DFT results

LiCa₄B₃N₆ (space group Im3̄m), Ge_B center, 1-in-6 replacement; GW (G₀W₀@r2SCAN); computed largest E_g near the Fermi energy 1.815 eV; computed occupied-unoccupied gap 1.815 eV
NbRu3Ni2Al4 (space group Amm2), (010) surface, 6.3 Å film; r2SCAN-L; electronic density of states near the Fermi level (within about 0.2 eV) 0.666 states/eV per atom
Ca₃AgIn₂ (space group P4/mmm); PET-OMAD-S (machine-learned potential); elastic stiffness coefficient c44 31.37 GPa; ν_VRH 0.293; polycrystalline longitudinal elastic wave velocity v_l 3.586 km s⁻¹; transverse elastic wave velocity in the polycrystal 1.942 km s⁻¹; Θ_D (elastic) 216.9 K
InGa₃P₃Sb(112̄0) surface (space group P3m1), 8.1-Å-thick slab; PET-OMat-S (machine-learned potential); γ_surf 0.4 J/m^2